Computed values

magnesium zirconium titanium oxide MgZrTiO₅ (C2/m, no. 12) by LAK (remark: doubtful) -> mh* (harmonic average over directions) 1.755 m0
intermetallic MnRuFeAl (R3m, no. 160), neutral Fe vacancy, vs. pure elements, 32 atoms/cell by r²SCAN (remark: doubtful: it includes the strain energy of another functional's geometry) -> ΔEf 0.85 eV
intermetallic Ti₂In₃ (P4/m, no. 83), (100) surface, 10.1 Å thick layer by PBEsol -> surface formation energy 1.35 J/m^2
hafnium zirconium antimonide Hf₂Zr₃Sb₃ (P6₃/mcm, no. 193), substitutional Ti on the Hf site, 1 out of 8 by PET-OMAD-S (machine-learned potential) -> energy of substitution -0.16 eV
Bi3 O4 Se2 Y1 (Amm2, no. 38) by r²SCAN+rVV10 (remark: doubtful) -> CBM effective mass 0.64 m0
ZnO2 (Pa-3), Pd substituting for Zn, 1 in 16 by r²SCAN+rVV10 -> total magnetic moment per cell 2 μ_B, maximum site-projected spin moment 1.286 μ_B
intermetallic Mg₃RuPd₂Sn₃ (P6̄2m, no. 189), substitutional Ga on the Sn site, 1 out of 9 by PBEsol -> DOS within ~0.4 eV of EF 0.412 states/eV per atom
Ba1 Cu1 Ni1 O5 Y1 (P4mm, no. 99), substitutional Ag on the Cu site, 1 out of 4 by HSE06 (remark: doubtful: it includes the strain energy of another functional's geometry) -> energy of substitution -2.67 eV
BaMg2AuSi (I4mm), In substituting for Au, 1 in 5 by rMS-RPBEl -> DOS within ~0.4 eV of EF 0.391 states/eV per atom
Cd1 S1 Te3 Zn3 (Pmm2, no. 25), neutral Cd vacancy, supercell of 32 atoms by r²SCAN -> mean outward NN displacement Δr around the defect -0.300 angstrom, maximum host-atom displacement Δr_max 0.375 angstrom
Zr4TiZn (P4/mmm) by PBEsol -> DOS within ~0.2 eV of EF 1.175 states/eV per atom
intermetallic SrCo₂Ga₂ (I4/mmm, no. 139), neutral Co-on-Ga antisite, supercell of 25 atoms by BLYP -> DOS within ~0.4 eV of EF 0.863 states/eV per atom, electron spin polarization in an energy window around EF -20.87 %, total magnetic moment per cell 3.813 μ_B, maximum site-projected spin moment 1.374 μ_B